Simulation summary

[r2SCAN meta-GGA] Al2InGaPSb3 (space group No. 38): lowest optical phonon at the zone centre (negative if imaginary) = 34.42 cm⁻¹
[PET-MAD-S 1.6 (machine-learned potential)] Mg-Y-Zn-Au compound Mg2Y2ZnAu3 (space group No. 107): lowest optical phonon at the zone centre (negative if imaginary) = 33.88 cm⁻¹
[GFN1-xTB (tight binding)] B5AlP4As2 (space group No. 156): lowest optical phonon at the zone centre (negative if imaginary) = 59.47 cm⁻¹
[r2SCAN meta-GGA] In4NAs3 (space group No. 25): lowest optical phonon at the zone centre (negative if imaginary) = 47.92 cm⁻¹